{"compound": "second transition state in the aqueous cleavage of the Si-N bond of Si(NHSiH3)2F-NHSiH3 (a cluster model of silicon nitride) by acetic acid", "system": "3 further explicit waters, etchant at 1 mol/L, associative path; at this point: Si-N breaks", "method": "ωB97M-V/SMD//B3LYP-D4", "WBI of the Si–N bond to the leaving group": 0.15, "intrinsic atomic orbital (IAO) charge on the Si center [e]": 1.85, "IAO charge on the leaving N [e]": -1.00}
{"compound": "the second transition state in the aqueous cleavage of the Si-N bond of SiF3-NHSiH3 (a cluster model of silicon nitride) by acid hydrolysis with H3O⁺", "system": "6 further explicit waters, etchant at 1 mol/L, associative path; at this point: H transfer", "method": "ωB97M-V/SMD//B3LYP-D4", "WBI of the Si–N bond to the leaving group": 0.74, "intrinsic atomic orbital (IAO) charge on the Si center [e]": 1.97, "IAO charge on the leaving N [e]": -1.18}
{"compound": "first transition state of the Si-N bond-breaking wet-etch reaction of Si(NHSiH3)(NH2)2-NHSiH3 (SiN_x cluster model) with aqueous H2F3⁻", "system": "3 further explicit waters, etchant at 1 mol/L, associative path; at this point: Si-F forms", "method": "ωB97M-V/SMD//B3LYP-D4", "WBI of the Si–N bond to the leaving group": 0.81, "intrinsic atomic orbital (IAO) charge on the Si center [e]": 1.76, "IAO charge on the leaving N [e]": -1.19, "forming-bond Si–F Wiberg index": 0.06}
{"compound": "first activated complex in the wet etching of the Si-N bond of silicon nitride cluster Si(OH)3-NHSi(OH)3 by HF2⁻ with NH4⁺ in water", "system": "3 further explicit waters, etchant at 1 mol/L, its parts already together, associative path; at this point: Si-F forms", "method": "ωB97M-V/SMD//B3LYP-D4", "WBI of the Si–N bond to the leaving group": 0.74, "intrinsic atomic orbital (IAO) charge on the Si center [e]": 1.87, "IAO charge on the leaving N [e]": -1.22, "forming-bond Si–F Wiberg index": 0.20}
{"compound": "third intermediate in the aqueous cleavage of the Si-N bond of Si(CH3)(NH2)2-NHSiH3 (a cluster model of SiCN) by two HF", "system": "3 further explicit waters, etchant at 1 mol/L, its parts already together, associative path; at this point: adduct", "method": "ωB97M-V/SMD//B3LYP-D4", "WBI of the Si–N bond to the leaving group": 0.61, "intrinsic atomic orbital (IAO) charge on the Si center [e]": 1.72, "IAO charge on the leaving N [e]": -1.16}
{"compound": "TS3 for water cleavage of the Si–N bond in Si(OH)3–NHSiH3, a silicon nitride cluster model, in aqueous solution", "system": "4 further explicit waters, in pure water, associative path; at this point: 2 H transfers", "method": "ωB97M-V/SMD//B3LYP-D4", "WBI of the Si–N bond to the leaving group": 0.41, "intrinsic atomic orbital (IAO) charge on the Si center [e]": 1.85, "IAO charge on the leaving N [e]": -0.93}
{"compound": "fifth transition state in the aqueous cleavage of the Si-N bond of Si(NH2)2(OH)-N(SiH3)2 (a cluster model of silicon nitride) by H3PO4 with H3O⁺", "system": "3 further explicit waters, etchant at 1 mol/L, its parts already together, associative path; at this point: Si-N breaks", "method": "ωB97M-V/SMD//B3LYP-D4", "WBI of the Si–N bond to the leaving group": 0.10, "intrinsic atomic orbital (IAO) charge on the Si center [e]": 1.82, "IAO charge on the leaving N [e]": -1.16}
{"compound": "the first transition state in the aqueous cleavage of the Si-N bond of Si(OPO(OH)2)(OH)2-NHSiH3 (a cluster model of nitride in phosphoric acid) by HF with H3PO4", "system": "3 further explicit waters, etchant at 1 mol/L, its parts already together, associative path; at this point: Si-O forms", "method": "ωB97M-V/SMD//B3LYP-D4", "WBI of the Si–N bond to the leaving group": 0.55, "intrinsic atomic orbital (IAO) charge on the Si center [e]": 1.90, "IAO charge on the leaving N [e]": -0.95, "forming-bond Si–O Wiberg index": 0.14}
{"compound": "the first transition state in the aqueous cleavage of the Si-N bond of Si(OH)3-N(SiH3)2 (a cluster model of silicon nitride) by H2O2 (keeping its O-O bond)", "system": "3 further explicit waters, etchant at 1 mol/L, associative path; at this point: Si-O forms and H transfer", "method": "ωB97M-V/SMD//B3LYP-D4", "WBI of the Si–N bond to the leaving group": 0.68, "intrinsic atomic orbital (IAO) charge on the Si center [e]": 1.83, "IAO charge on the leaving N [e]": -1.34, "forming-bond Si–O Wiberg index": 0.35}
{"compound": "second transition state in the aqueous cleavage of the Si-N bond of Si(OH)3-NHSi(NH2)3 (a silicon nitride cluster model) by HF with H3O⁺", "system": "3 further explicit waters, etchant at 1 mol/L, its parts already together, associative path; at this point: H transfer", "method": "ωB97M-V/SMD//B3LYP-D4", "WBI of the Si–N bond to the leaving group": 0.58, "intrinsic atomic orbital (IAO) charge on the Si center [e]": 1.88, "IAO charge on the leaving N [e]": -1.09}
{"compound": "aqueous-phase intermediate of Si-N bond breaking in cluster Si(OH)3-NHSiH3 (Si3N4 model) by HF", "system": "1 further explicit water, etchant at 1 mol/L, associative path; at this point: adduct", "method": "ωB97M-V/SMD//B3LYP-D4", "WBI of the Si–N bond to the leaving group": 0.41, "intrinsic atomic orbital (IAO) charge on the Si center [e]": 1.91, "IAO charge on the leaving N [e]": -0.94, "Si-F Wiberg bond order (new bond)": 0.52}
{"compound": "the first intermediate in the aqueous cleavage of the Si-N bond of Si(CH3)(NH2)2-NHSiH3 (a cluster model of SiCN) by water (helped by NH3)", "system": "3 further explicit waters, etchant at 1 mol/L, associative path; at this point: adduct", "method": "ωB97M-V/SMD//B3LYP-D4", "WBI of the Si–N bond to the leaving group": 0.73, "intrinsic atomic orbital (IAO) charge on the Si center [e]": 1.64, "IAO charge on the leaving N [e]": -1.17, "Si-O Wiberg bond order (new bond)": 0.44}